Calculated properties

According to GGA-PBEsol, Pt10GaAlP2 (space group Pmmm) has a DOS within ~0.4 eV of EF of 0.208 states/eV per atom.